DFT results

intermetallic Ta3Fe (Pm-3n, cubic) by PBEsol -> volume 15.8 Å3/atom
ordered LaTe0.25Se0.5S1.25 (P1, triclinic) by PBEsol -> volume 24.1 Å3/atom
ordered Nb2Mn3Si0.5Ge0.5 (P-3m1, trigonal) by PET-OMat-S (machine-learned potential) -> volume 13.6 Å3/atom
francium scandium selenide FrScSe2 (P63/mmc, hexagonal) by HSE06 -> volume 30.0 Å3/atom
Zr2TiS3Se3 (Cm, monoclinic) by r2SCAN+D3(BJ) -> volume 23.1 Å3/atom
MgGePAs (I212121, orthorhombic) by r2SCAN -> volume 23.3 Å3/atom
intermetallic RuZn4 (I4/m, tetragonal) by r2SCAN -> volume 13.6 Å3/atom
AgHg2GaS2Se2 (Cm) by r2SCAN -> volume 25.5 Å3/atom
V4Cr4Mo (Cm) by r2SCAN -> volume 12.6 Å3/atom
intermetallic V2Al3 (P4/m, tetragonal) by SevenNet-l3i5 (machine-learned potential) -> volume 14.5 Å3/atom
Ba3Sr3Sn2Te8 (Pm) by HSE06 -> volume 39.3 Å3/atom
intermetallic YScZr6Cu4 (I4mm, tetragonal) by r2SCAN -> volume 19.9 Å3/atom
La2AuP2O (C2/m) by PBEsol -> volume 20.4 Å3/atom
La2Pd5PtGa (Cm) by MACE-MPA-0 (machine-learned potential) -> volume 19.5 Å3/atom
ordered In0.3Ga0.3Al0.4P0.6Sb0.4 (Cm, monoclinic) by PBEsol -> volume 25.1 Å3/atom
sodium tantalum vanadium telluride Na9TaV2Te12 (P3m1, trigonal) by r2SCAN+D3(BJ)-ATM -> volume 30.5 Å3/atom
ordered Cs1.5KLi0.5Bi (R-3m, rhombohedral) by rev-vdW-DF2 -> volume 44.8 Å3/atom
strontium lead oxide Sr5Pb3O8 (Imm2, orthorhombic) by rev-vdW-DF2 -> volume 17.5 Å3/atom
ZrMnZn2Cu2 (Imm2) by PBEsol -> volume 14.0 Å3/atom
Nb2Pd (I4/mcm) by r2SCAN -> volume 17.4 Å3/atom
Hf2TiSnTe5S3 (Pm, monoclinic) by r2SCAN+D3(BJ) -> volume 27.6 Å3/atom
ZrTiSi4 (Pmma) by PET-OMat-S (machine-learned potential) -> volume 15.6 Å3/atom
AlSCl (P3m1, trigonal) by HSE06+D3 -> volume 23.9 Å3/atom
palladium tin sulfide PdSnS (Pca21, orthorhombic) by PET-MAD-S 1.6 (machine-learned potential) -> volume 19.6 Å3/atom
calcium hafnium nitride CaHfN2 (R-3m, rhombohedral) by PBEsol -> volume 12.8 Å3/atom
intermetallic Sc3Pd2Zn3 (P-62m, hexagonal) by MACE-MPA-0 (machine-learned potential) -> volume 18.5 Å3/atom
cesium gadolinium telluride CsGdTe4 (P4/nbm, tetragonal) by PBEsol -> volume 36.1 Å3/atom
iridium rhodium phosphide IrRhP4 (Pc, monoclinic) by PBEsol -> volume 15.0 Å3/atom
BaRuRhP2 (I-4m2) by HSE06 -> volume 19.6 Å3/atom
ordered Si0.75Ge0.25 (Fmm2, orthorhombic) by r2SCAN -> volume 21.8 Å3/atom
titanium tin sulfide TiSn2S6 (P-31m, trigonal) by r2SCAN+D3(BJ) -> volume 22.0 Å3/atom
intermetallic Zr2Pd3NiAl2 (P3m1, trigonal) by r2SCAN+rVV10 -> volume 16.3 Å3/atom